First-principles data

[HSE06 on r²SCAN geometries] indium zinc oxide (amorphous, 1 In per 5 Zn), 12 In atoms, defect-free, melt-quenched sample 5 (remark: such values missed their lab check, which had only other elements; a learned potential made the glass): site-averaged absolute value of C_Q for ¹¹⁵In (all In sites) = 222 MHz, mean absolute ¹¹⁵In C_Q of the 3 InO5 sites = 253 MHz, mean absolute ¹¹⁵In C_Q of the 7 InO6 sites = 195 MHz